rhombohedral Hf2Ti2CN3 (space group R-3m), +3% uniaxial strain along [0001] by SevenNet-l3i5 (machine-learned potential) → cell volume per atom 11.0 Å³ per atom